1. Hf3CN2 (space group P21/m), C(i)^× center, supercell size: 24 atoms: PBEsol density of states N(E) averaged over approximately E_F ± 0.4 eV 0.213 states/eV per atom
2. InGaAsSb (space group P3m1), (11-20)-oriented surface, film thickness 6.6 Å: PBE calculated minimum direct band gap 1.081 eV